CdGaSbSe (R3m) was studied in DFT-HSE06, where its cell volume per atom equals 28.9 A^3/atom.
Within DFT-HSE06, ordered CuGa₀.₅Al₀.₅S₁.₅Se₀.₅ (P1) is found to have a cell volume per atom of 19.6 A^3/atom.
Sc₂GaN₃ (I4/mmm) (at 3 GPa) was studied in PET-OMat-S (machine-learned potential), where its cell volume per atom equals 10.9 A^3/atom.
Ba₂ZnSn (Fm3̄m) was studied in HSE12+SOC, where its cell volume per atom equals 37.0 A^3/atom.